* amorphous Ga-Zn-O with Ga:Zn = 2:1, Ga atom (neighbours O at 1.80, 1.82 and 1.86 Å; nearest metal Zn at 2.97 Å; 1.78 Å from the defect) at an O vacancy (charge +1; the missing O was bonded to 2 Ga and 1 Zn; nearest metals Ga at 1.7 Å, Ga at 1.8 Å, Zn at 2.2 Å, Zn at 3.0 Å and Ga at 3.0 Å): HSE06 on r2SCAN geometries (remark: not checked against measurements; a learned potential made the glass; this method's Ga and In couplings were 30 to 70% too small in two measured radicals; the isotropic part lacks core polarization; this form is never the stable one in HSE06) isotropic ⁶⁹Ga hyperfine coupling 379 MHz, principal ⁶⁹Ga hyperfine value (smallest in size) 352 MHz, principal ⁶⁹Ga hyperfine value (middle in size) 356 MHz, principal ⁶⁹Ga hyperfine value (largest in size) 430 MHz
* amorphous Ga-Zn-O with Ga:Zn = 1:1, Ga atom (neighbours O at 1.88, 1.89, 1.95, 1.99 and 2.00 Å; nearest metal Ga at 3.11 Å; 5.58 Å from the defect) at an O vacancy holding one H (charge 0; as H on metal; the missing O was bonded to 2 Ga and 1 Zn; nearest metals Zn at 1.9 Å, Ga at 1.9 Å, Ga at 2.3 Å, Zn at 3.3 Å and Ga at 3.3 Å): HSE06 on r2SCAN geometries (remark: not checked against measurements; a learned potential made the glass; this method's Ga and In couplings were 30 to 70% too small in two measured radicals; the isotropic part lacks core polarization; this form is never the stable one in HSE06) isotropic ⁶⁹Ga hyperfine coupling -15.8 MHz, principal ⁶⁹Ga hyperfine value (smallest in size) -15.4 MHz, principal ⁶⁹Ga hyperfine value (middle in size) -15.9 MHz, principal ⁶⁹Ga hyperfine value (largest in size) -16.1 MHz
* amorphous Ga₂O₃, Ga atom (neighbours O at 1.87, 1.89, 1.89, 1.91 and 2.16 Å; nearest metal Ga at 2.80 Å; 4.59 Å from the defect) at an O vacancy (charge +1; the missing O was bonded to 3 Ga; nearest metals Ga at 1.7 Å, Ga at 2.3 Å, Ga at 3.1 Å, Ga at 3.3 Å and Ga at 3.6 Å): DFT-r2SCAN (remark: not checked against measurements; a learned potential made the glass; this method's Ga and In couplings were 30 to 70% too small in two measured radicals; the isotropic part lacks core polarization; this form is never the stable one in HSE06) isotropic ⁶⁹Ga hyperfine coupling 48.6 MHz, principal ⁶⁹Ga hyperfine value (smallest in size) 46.7 MHz, principal ⁶⁹Ga hyperfine value (middle in size) 47.2 MHz, principal ⁶⁹Ga hyperfine value (largest in size) 51.9 MHz
* amorphous InGaZnO₄, Ga atom (neighbours O at 1.86, 1.88 and 1.89 Å; H at 1.56 Å; nearest metal Ga at 3.05 Å; 1.56 Å from the defect) at an O vacancy holding two H (charge +1; as one H on metal and a hydroxyl; the missing O was bonded to 1 In and 2 Ga; nearest metals Ga at 2.0 Å, Ga at 2.2 Å, In at 2.3 Å, Zn at 2.9 Å and Zn at 3.0 Å): LAK on r2SCAN geometries (remark: not checked against measurements; a learned potential made the glass; it may ionize in a larger cell; the isotropic part lacks core polarization; this form is never the stable one in HSE06) isotropic ⁶⁹Ga hyperfine coupling 170 MHz, principal ⁶⁹Ga hyperfine value (smallest in size) 163 MHz, principal ⁶⁹Ga hyperfine value (middle in size) 163 MHz, principal ⁶⁹Ga hyperfine value (largest in size) 185 MHz